Calculated properties

We ran r²SCAN with HSE06 band edges on Cl on Se's site in GeIrSe in P21 (site 2a at 0.34 0.26 0.94) and found that its PL FWHM (300 K, hole capture, initial charge 0) is 0.27 eV.

We ran r²SCAN with HSE06 band edges on Ni substituting for Zn in melilite-type Ba$_{2}$ZnGe$_{2}$O$_{7}$ and found that its PL FWHM (300 K, electron capture, initial charge +1) is 0.69 eV.